First-principles data

formula, space group, system, functional, remark, result
argutite (germanium(IV) oxide), -, "germanium-site vacancy, charge 0, spin 1, about Cs symmetry, nucleus: O with 1 O at 1.23 Å and 2 Ge at 2.13 to 2.17 Å, 1.23 Å from the atom with the most spin", PBEsol on HSE06 geometries, "a lower, rearranged state exists; the state is in doubt; the ground state is unsure", isotropic ¹⁷O hyperfine coupling a -7.70 MHz; axial ¹⁷O hyperfine coupling b (A∥ = a + 2b) 20.7 MHz; quadrupole coupling eQVzz/h of ¹⁷O -11.4 MHz; net spin on the atom (in its Voronoi cell) 0.465 electrons
an isolated pair of neutral B and Kr atoms, -, "lowest electronic state found, relative to the separate atoms", scalar-relativistic MP2, not checked against measurements, interaction energy (0.125 Å apart) 8572.9 eV; interaction energy (0.15 Å apart) 6185.7 eV; interaction energy (0.2 Å apart) 3551.6 eV; interaction energy (0.25 Å apart) 2268.0 eV; interaction energy (0.3 Å apart) 1562.6 eV; interaction energy (0.35 Å apart) 1106.1 eV
gas-phase dissociative ionization e⁻ + BMe3(NMe3) → BMe2(NMe3) + CH3⁺ + 2 e⁻, -, -, PBE0-D3(BJ)//ωB97X-D3(BJ), not checked against measurements, thermochemical threshold energy at 0 K 13.86 eV
"InGaZnO4 (amorphous, quench rate = 270 K/ps)", -, "In atom (bonded to 5 O; to 6 O without the defect; 3.76 Å from the defect) at an O vacancy holding one H (charge +1; as H on metal; the missing O was bonded to 1 In, 1 Ga and 2 Zn; nearest metals Zn at 1.6 Å, In at 2.2 Å, Zn at 2.6 Å, Ga at 3.1 Å and In at 3.4 Å)", HSE06 on r2SCAN geometries, "such values missed their lab check, which had only other elements; a learned potential made the glass; includes a lasting rearrangement of the glass", quadrupole coupling C_Q of ¹¹⁵In 200 MHz
an antiparallel bilayer of SnSe2 on HfSe2 midway between AbC AcB and AbC BaC stacking, -, "sites lettered from the bottom, anions in capitals, strained to a common lattice", HSE06-D3(BJ) on r2SCAN+rVV10 geometries, "not checked against measurements; sensitive to the layer spacing, which this method didn't relax", energy relative to AbC AcB stacking 30.92 meV per unit cell
bare Ru(0001), -, "reaction CoCp(CO)2 → C7H4CoO2* + H* (by C-H scission; CoCp(CO)2 = dicarbonyl(cyclopentadienyl)cobalt) at a full inhibitor layer of butanethiol (bound by BuSH → C4H9S* + ½ H2; 5.7 per nm²), less one molecule per cell,, 1.57 nm² cell", r2SCAN+rVV10, not checked against measurements, "transition-state energy (relative to the separated reactants) 0.08 eV; activation barrier (from the adsorbed state) 0.72 eV; shift of the transition-state energy by the inhibitor (inhibited less uninhibited surface, each at its best site) 3.30 eV; reaction energy (from the separated reactants to the adsorbed products) -0.42 eV"
C interstitial within a freestanding 2H-MoSe2 monolayer, -, -, r2SCAN+rVV10 + spin-orbit coupling, the same atoms are lower as another defect; such values missed their lab check, transition level above valence band (+1/0) -0.13 eV; transition level below conduction band (+1/0) 1.59 eV; transition level relative to the vacuum level (+1/0) -5.61 eV
a-InZnO (In:Zn = 5:1), -, "O atom (bonded to 4 In; 2.75 Å from the defect) at interstitial H (charge -1; as H on metal; nearest metals In at 1.8 Å, In at 2.6 Å, In at 2.7 Å, In at 3.0 Å and In at 3.1 Å)", LAK on r2SCAN geometries, such values missed their lab check; a learned potential made the glass; usually not the lowest form at this charge, quadrupole coupling C_Q of ¹⁷O 3.49 MHz
beta-Si3N4, P63/m, "Si on N's site, charge 0, spin 1/2, on the N site with 3 Si at a mean 1.73 Å, about C3h symmetry, nucleus: Si with 3 N at 1.72 to 1.73 Å and 1 Si at 2.12 Å, 2.12 Å from the atom with the most spin, mean of 3 alike", DD-PBE0 on HSE06 geometries, this charge is never the stable one, net spin on the atom (in its Voronoi cell) 0.027 electrons
amorphous In-Ga-Zn-O (In:Ga:Zn = 4:2:3), -, "O atom (bonded to 4 In; 3.16 Å from the defect) at interstitial H (charge -1; as H on metal; nearest metals In at 1.8 Å, In at 2.2 Å, Zn at 2.4 Å, In at 2.5 Å and In at 3.1 Å)", DFT-r2SCAN, "not checked against measurements; a learned potential made the glass; usually not the lowest form at this charge; without the cell's charged background, about 0.2 eV higher per unit of positive charge; with the core hole its sign may differ", initial-state O 1s binding-energy shift (relative to its element's mean in the defect-free film) -0.02 eV; initial-state O 1s binding-energy shift (relative to the same atom without the defect) 0.08 eV
gaseous SbCl3(OH2), -, -, PBE0-D3(BJ), -, dipole moment 3.10 D; HOMO energy -8.32 eV; theoretical HOMO-LUMO gap 6.44 eV; zero-point energy 72.6 kJ/mol; standard entropy at 298 K 408 J/(mol K); harmonic wavenumber of the strongest infrared band 417 cm-1
the reaction COH* → CO* + H* on Rh(111), -, -, optB88-vdW//rev-vdW-DF2, the same calculation in rev-vdW-DF2 missed its lab check, activation barrier from the adsorbed reactant 1.02 eV
gaseous PtS2⁺, -, "quartet, rearranged, cation of: platinum disulfide", r2SCAN-D4//ωB97X-D3(BJ), "the doublet is spin-contaminated, so the true gap may differ much; a ground state's spin is unsure", electronic energy of the doublet relative to the quartet -0.34 eV
gaseous Hf(nBu)(NMe2)3, -, -, PBE0-D3(BJ), -, dipole moment 1.32 D; HOMO energy -6.00 eV; theoretical HOMO-LUMO gap 5.71 eV; zero-point energy 956.5 kJ/mol; standard entropy at 298 K 653 J/(mol K); harmonic wavenumber of the strongest infrared band 2968 cm-1
Cl atom elimination from PbCl3 upon gas-phase electron capture to leave the PbCl2⁻ anion, -, -, CCSD(T)//ωB97X-D3(BJ), not checked against measurements, thermochemical threshold energy at 0 K -0.79 eV
neutral Ni atom interacting with a neutral Ta atom in vacuum, -, "lowest potential curve found, separated-atom asymptote set to zero", scalar-relativistic ωB97M-V, "not checked against measurements; lacks spin-orbit coupling, which matters here", interaction energy (1 Å apart) 133.0 eV; interaction energy (1.1 Å apart) 78.95 eV; interaction energy (1.2 Å apart) 46.66 eV; interaction energy (1.3 Å apart) 27.14 eV; interaction energy (1.4 Å apart) 15.41 eV; interaction energy (1.5 Å apart) 8.419 eV
"wz-GaN:Ca,Si with 16.7% Ca and 16.7% Si as percentages of all cation sites", -, "zero stress, one Ga32Ca8Si8N48 special quasirandom structure (SQS), single-domain", r2SCAN+rVV10, not checked against measurements; functionals disagree widely, piezoelectric constant e33 0.74 C/m²
Ni adatom on Ni/Si-terminated fluorite NiSi2(110), -, unreconstructed, PBEsol + transition-state theory with r2SCAN vibrations, the same calculation in r2SCAN missed its lab check on pure metals' adatoms; this ideal face wouldn't be stable in equilibrium, log10 of the defect's own diffusion coefficient in cm²/s at 300 °C (along [-110]) -15.8
amorphous In-Ga-Zn-O (In:Ga:Zn = 5:1:3), -, nearest metal to an H on metal at an O vacancy holding one H (charge +1), r2SCAN ΔSCF, not checked against measurements; a learned potential made the glass, scatter (1σ) of the core-level Ga 2p binding-energy shift (over 4 sites where that is Ga) 0.25 eV
"fluorinated rutile SnO2(110), with 4.7 terminal F and 4.7 bridging F per nm²", -, "etch step *SnF + *O + HF(g) + HF(g) → *SnF-F + *O-H + HF(g) (HF splitting its H-F bond over SnF and O, with a second HF as the proton's relay), A_cell = 1.29 nm²", rev-vdW-DF2//r2SCAN+rVV10, not checked against measurements; a higher saddle may lie on the way; other bonds change too; sensitive to the slab's thickness; the saddle covers only a later part of the step, "overall barrier (largest rise from any state to a later one, desorption included) 1.88 eV"
amorphous In-Ga-Zn-O (In:Ga:Zn = 5:1:6), -, "O atom (neighbours Zn at 1.97 Å (which has 5 O), In at 2.04 Å (6 O), In at 2.15 Å (5 O), Zn at 2.41 Å (5 O)), defect-free, melt-quenched sample 4", DFT-r2SCAN, not checked against measurements; a learned potential made the glass, initial-state O 1s binding-energy shift (relative to its element's mean in the defect-free film) 0.03 eV
SiCN model cluster Si(CH3)(NH2)2-NHSiH3 at the second transition state of its silicon–nitrogen bond scission by H3PO4 in aqueous medium, -, "3 further explicit waters, etchant at 1 mol/L, associative path; at this point: 2 H transfers", B3LYP-D4/C-PCM, -, Si-N distance (bond to the leaving group) 1.731 Å; magnitude of the imaginary frequency 728 cm-1
the reaction cod* → cyclo[CH2CH2CHCHCH2CHCHCH]* + H* on Cu(111), -, "cod: 1,5-cyclooctadiene", RPBE//rev-vdW-DF2, not checked against measurements, reaction energy (each species adsorbed separately) 0.69 eV
aqueous equilibrium [Ni(C4H5O6)(H2O)4]⁺ + H2O ⇌ [Ni(C4H4O6)(H2O)5] + H⁺, -, "ligand, in any protonation state: L-tartrate", PBE0-D3(BJ)/SMD//B3LYP-D4 with 12 explicit outer waters, the same calculation in ωB97M-V/SMD missed its lab check; the method's mean absolute error on like measurements is 2.2 log units, pKa at 25 °C 3.4